Simulation summary

## Si(110) surface with all other sites capped by H, band of the umbrella of SiH3 bonded to Ge (one mode per cell) at the reacting site after the step SiH4(g) → SiH3* + H* (at two bonded surface atoms (bare Ge and bare Ge)), 1.3 nm² cell
r2SCAN+rVV10 results
remark: not checked against measurements; this method's intensities are noisy on Si and Ge, and weak ones by twofold or more; the product may have lower forms
infrared band strength per cell for out-of-plane polarisation: 110 km/mol